Calculations on a surface In atom (bonded to 3 P, and to F of the adsorbate; 0.3 Å below the adsorbate-free surface's top heavy atom) beside the adsorbed product of the step WF6 → WF5* + F* on clean InP(110) (adsorbate coverage of 0.68 per nm²) with r2SCAN+rVV10 (remark: the product may have lower forms) yield a shortest In-P bond distance of 2.51 Å, an In-P bond length (max) of 2.74 Å and an indium–fluorine bond distance to the adsorbate of 1.97 Å.